Calculated properties

r2SCAN ΔSCF on r2SCAN+rVV10 geometries gives a surface Zn atom (bonded to 3 O, and to O of the adsorbate; 1.2 Å below the adsorbate-free surface's top heavy atom) beside the adsorbed product of the step O-Sn(NMe2)3* + H2O → O-Sn(NMe2)2(OH)* + HNMe2 (earlier: Sn(NMe2)4 binds at O-H and loses NMe2 as HNMe2) on hydroxylated wz-ZnO(0001) (5.6 μ-OH nm⁻²) (coverage 0.92 per nm²) (remark: its lab check passed, but had no case like this; the slab has an unscreened polarization field; the slab's own field lowers the top's lines by roughly 0.2 eV against the substrate's; its calibration, in a metal, may not carry over; the product may have lower forms) a Zn 2p3/2 core-level binding energy (CLBE, from the surface's pre-adsorption vacuum level, aligned to one measured peak) of 1024.14 eV.